Simulation summary

Calculations on the recoil ejection of Si from the surface of rearranged form of amorphous Si3N4 with F and NH (kick along the outward normal to the Si atom, which has 4 Si-N bonds to the surface and lies 1.73 Å below the highest atom, 1.16 nm² cell at 0 K, one trajectory after a recoil of 18.44 eV) with r²SCAN molecular dynamics (remark: a learned potential made the glass) yield a net upward shift of the silicon atom 4.94 fs into the trajectory of 0.54 Å, a net upward shift of the silicon atom 10.74 fs into the trajectory of 1.06 Å, a net upward shift of the silicon atom 17.17 fs into the trajectory of 1.58 Å, a net upward shift of the silicon atom 22.92 fs into the trajectory of 2.01 Å, a net upward shift of the silicon atom 30.52 fs into the trajectory of 2.53 Å and a net upward shift of the silicon atom 39.32 fs into the trajectory of 3.01 Å.